Simulation summary

Task: estimate the HSE06-D3(BJ)//r²SCAN+rVV10 result for B2H6 adsorbed on Si(100)-(2×1) with H-Si-Si-H surface dimers (one H per dimer atom) (1.18 nm² cell) (remark: not checked against measurements).
Answer: molecular ΔE_ads (negative for binding) -0.26 eV

Q: What does HSE06 (relaxed in HSE06) + transition-state theory with r²SCAN prefactors give for a-In-Ga-Zn-O (In:Ga:Zn = 5:1:6) containing an H_i defect (remark: a learned potential made the glass; the activation energy is too high, to judge by measurements)?
A: The standard deviation across samples of the Arrhenius activation energy of defect diffusion, charge state +1, 100 to 400 °C is 0.12 eV.

Task: estimate the detailed balance with unit sticking on r²SCAN+rVV10//rev-vdW-DF2 result for adsorbed cyclo-CH2CH2CH2CH2CH2 on the (111) surface of nickel (remark: the same calculation in rev-vdW-DF2 missed its lab check on binding energies).
Answer: log10(kd/s⁻¹) for desorption at 200 °C 9.1, log10(kd/s⁻¹) for desorption at 300 °C 10.2 and log10(kd/s⁻¹) for desorption at 400 °C 11.0

Q: What does PBE0-D3(BJ) on r²SCAN+rVV10 geometries give for one Kr atom in amorphous SiO2 of ordinary density, built by bond switching (at one cell's bottleneck, in a ring of 7 Si and 7 O atoms, centred 2.22 Å from the nearest atom of the undisturbed glass, closest contact Kr to O 2.69 Å) (remark: the same calculation in r2SCAN+rVV10 missed its lab check on average over such films; the glass is a bond-switching model)?
A: The energy barrier for permeation from the gas phase to the highest saddle point on the most favourable path through the glass is 2.02 eV and the diffusion energy barrier ΔE_diff (top of the easiest pathway through the glass, with the lowest-energy site as zero) is 2.34 eV.

Q: What does B2GP-PLYP-D3(BJ)//ωB97X-D3(BJ) give for gaseous AlH2(iPr) (name: dihydrido(isopropyl)aluminium) (remark: not checked against measurements)?
A: The electron affinity E(optimized neutral) − E(optimized anion) is 0.24 eV and the anion vertical detachment energy is 0.89 eV.

Q: What does r²SCAN+rVV10//rev-vdW-DF2 give for the reaction WOF4* + SiI3* → WOF3* + SiFI3* on the Si-terminated tetragonal WSi2(112) surface (remark: the same calculation in rev-vdW-DF2 missed its lab check; further bonds break past the saddle)?
A: The E_act vs. separately adsorbed reactants is 0.45 eV.

Q: What does HSE06 (partly with r²SCAN force constants) + T-matrix and Boltzmann transport give for La incorporated on the B sublattice (La_B) in BN [F-43m] (neutral) (remark: the same calculation in r2SCAN missed its lab check; from a small supercell, whose images affect the defect strongly)?
A: The lattice thermal conductivity κL (300 K, 1e17 defects/cm³) is 897 W/(m·K), the κ_lat(300 K) at a defect concentration of 1×10¹⁸ cm⁻³ is 852 W/(m·K), the phonon contribution to the thermal conductivity at 300 K with 1 × 10¹⁹ defects per cm³ is 660 W/(m·K), the phonon thermal conductivity at 300 K and a defect density of 1 × 10²⁰ cm⁻³ is 265 W/(m·K) and the lattice thermal conductivity κL (300 K, 1e21 defects/cm³) is 60.4 W/(m·K).

Task: estimate the ωB97M-V//ωB97X-D3(BJ) result for the gas-phase dissociation nBuOH⁺ (rearranged) → CH3CH2CH2CH2O⁺ (rearranged) + H (parent molecule: 1-butanol) (remark: not checked against measurements).
Answer: reaction energy for dissociation at 0 K 0.95 eV